Computed values

rev-vdW-DF2 run on Sn2BiSb3Te8 [#8], isolated sheet, 1-layer-thick film finished: electron affinity = 4.5 eV
PBE run on SiC (silicon carbide) [#38], neutral vacant Si site (next to 3 C), (001) biaxial strain ε = +3% (indexed on the ordered structure), 32-atom cell, Si-rich limit (remark: doubtful: it includes the strain energy of another functional's geometry) finished: formation energy = 4.4 eV
PBE run on Ti5Nb [P6/mmm], neutral Nb-on-Ti antisite (14-fold site), 36-atom cell finished: density of states within about 0.4 eV of the Fermi level = 1.359 states/eV per atom
PET-MAD-S 1.6 (machine-learned potential) run on InGa2Al3P2N4 [#8] finished: formation energy = -0.6 eV per atom
LDA run on TmZn [#221], (110) facet, d_slab = 4.9 Å finished: surface energy = 1.1 J/m²
PBE run on Ga4Sb3As [#215] finished: bulk modulus = 48 GPa
PBEsol run on GdOF (gadolinium oxyfluoride) [#166] finished: largest spin moment on one atom = 6.784 μB
rSCAN run on LuScTa2O8 [Cm] (remark: doubtful: it includes the strain energy of another functional's geometry) finished: formation energy = -3.5 eV per atom